compound, space group, system, functional, total magnetic moment per atom [μB/atom]
Ta2TiSe4, C2/m, "(110) surface plane, 13.1 Å slab", r²SCAN, 0.21
Rh2Co3La, Cmmm, -, GGA-PBEsol, 0.89